First-principles data

TiNb3Mo2C3 (P3m1, #156) by MACE-MPA-0 (machine-learned potential) → Hill shear modulus 75.96 GPa, Young's modulus (Voigt–Reuss–Hill average) 205.7 GPa, elastic stiffness c11 398.4 GPa, elastic stiffness c12 162.7 GPa, elastic stiffness c13 146.6 GPa, elastic stiffness c33 403.3 GPa